With r2SCAN meta-GGA, we obtain for ScCu4Al in Cmmm, orthorhombic a B0 of 127 GPa.
With r2SCAN+rVV10, we obtain for TaWS4 in Pm, monoclinic a volume per atom of 18.7 A^3/atom.
With HSE06 hybrid DFT, we obtain for Ca11Sn(O2)6F12 in P1, triclinic a calculated E_gap with SO coupling of 4.66 eV.
With r2SCAN meta-GGA, we obtain for Ca2Ni3O8 in C2/m, monoclinic an electron DOS mass of 5.90 m_e, a m*_DOS,h of 11.20 m_e, a smallest vertical gap to the next band up among states near the conduction band edge of 0.18 eV, a lightest principal electron mass of 1.06 m_e, an effective electron mass mn* in the direction of largest mass of 13.88 m_e and an abs(Ec↑ − Ec↓) of 0.00 eV.
With r2SCAN meta-GGA, we obtain for Na2Mg(CO3)2 in R-3, rhombohedral a density of 2.79 g/cm^3, an energy relative to the most stable decomposition products of -9 meV atom⁻¹ and a crystal binding energy relative to isolated atoms of 5.31 eV atom⁻¹. Experimentally, it has a density of 2.734 g/cm³ (hexagonal, single crystal).
With G₀W₀@r2SCAN, before the exciton, we obtain for praseodymium stannate pyrochlore (remark: 4f levels left out) a one-shot GW bandgap before subtracting the exciton binding energy of 4.92 eV.
Calculations on the RhPt2Bi4 (20-1) surface in C2/m, monoclinic with the study of adsorption in HSE06+D4 (starting from r2SCAN's structures) yield a H adsorption energy (HSE06+D4) of -0.09 eV, a S adsorption energy (HSE06+D4) of -0.27 eV and an E_ads(H) − E_ads(S) (HSE06+D4) of 0.18 eV.
Calculations on the V5Se8 (20-1) surface in C2/m, monoclinic with r2SCAN meta-GGA yield a non-dissociative N2 adsorption energy with the r2SCAN functional of -0.91 eV.
With r2SCAN meta-GGA, we obtain for Sr8Cu4Al28C in Pmm2, orthorhombic (NSP calculation) a volume per atom of 21.1 A^3/atom.
Calculations on Ca4N2S in Cmcm, orthorhombic with r2SCAN meta-GGA yield an E_form of -1.37 eV atom⁻¹.
With r2SCAN meta-GGA, we obtain for HfMn3 in P3m1 (no spin) a volume per atom of 13.0 A^3/atom.
With r2SCAN+rVV10, we obtain for the BaZnSb2 (101) surface in P4/nmm, tetragonal a specific surface energy of 0.57 J/m².
With r2SCAN meta-GGA, we obtain for the MnFe14Al (131) surface in Cmmm, orthorhombic a specific surface energy of 2.47 J/m².
Calculations on CuGa2AsS2 in I-4m2 with HSE06 hybrid DFT yield a calculated minimum vertical gap between the valence and conduction bands of 1.17 eV.
Calculations on calcium-site sodium (NaCa) in Ca6HfO8 in Fm-3m, cubic with r2SCAN, against HSE06's band edges yield an acceptor level above the VBM of 1.09 eV and a deepest defect level measured from the nearest band edge of 1.09 eV.
With HSE06 hybrid DFT, we obtain for Cd2ZnO3 in Cmc21, orthorhombic a calculated band gap of 1.42 eV.